Simulation summary

Formula & Case & Theory & F$_{restoring}$ on H at t = 1.77 fs [eV/Å] & F$_{restoring}$ on H at t = 4.14 fs [eV/Å] & F$_{restoring}$ on H at t = 8.88 fs [eV/Å] & F$_{restoring}$ on H at t = 15.84 fs [eV/Å] & F$_{restoring}$ on H at t = 24.07 fs [eV/Å] & F$_{restoring}$ on H at t = 31.26 fs [eV/Å] \\
\hline
β-Si3N4(0001) with 6.0 OH and 6.0 NH per nm² & recoil ejection of H from the surface, kick along the outward normal to the H atom, which has 1 H-N bond to the surface and lies 0.69 Å below the highest atom, 1.50 nm² cell at 0 K, one trajectory after a recoil of 5.403 eV & r2SCAN molecular dynamics & 4.75 & 4.06 & 0.75 & -0.08 & -0.01 & 0.01 \\